Computed values

Task: estimate the DFT-r2SCAN result for WAl2Cl2 (space group I4/mmm).
Answer: chroma C* 3, lightness L* 63, redness a* -1, yellowness b* -2, least plasma energy over polarisations 0.14 eV and ratio of the second-greatest to the greatest of the three principal plasma energies 0.78

Q: What does r²SCAN+U give for CuPt2AuO6 (space group Cmmm)?
A: The energy of formation is -0.5 eV/atom.

Q: What does DFT-r2SCAN give for VO2F (space group P21/c)?
A: The electronic permittivity by r2SCAN is 4.04.

Task: estimate the Boltzmann equation in r²SCAN result for Zr3N4 (space group Fd-3m) (temperature: 300).
Answer: mean lattice thermal conductivity at 300 K by the Boltzmann equation in r2SCAN 9.09 W/(m K), lattice thermal conductivity in its worst direction at 300 K by the Boltzmann equation in r2SCAN 9.09 W/(m K), ratio of the best direction's lattice thermal conductivity to the worst's at 300 K by the Boltzmann equation in r2SCAN 1.00, mean width of the phonons, as a share of their frequency, in r2SCAN at 300 K 3.1 % and share of the lattice thermal conductivity that is tunnelling between modes at 300 K by the Boltzmann equation in r2SCAN 7.47 %

Q: What does DFT-r2SCAN give for DyMnB4 (space group Pbam)?
A: The shear modulus is 196 GPa and the Young's modulus is 439 GPa.

Task: estimate the DFT-PBEsol result for Pt3Ga2 (space group R-3).
Answer: volume 16 Å³/atom

Q: What does DFT-r2SCAN give for the (100) surface of Sc4AsSe3 (space group I4/mmm)?
A: The surface energy is 0.6 J/m2.

Task: estimate the DFT-r2SCAN result for the TmSiO (0001) surface (space group P63mc).
Answer: surface energy 1.1 J/m2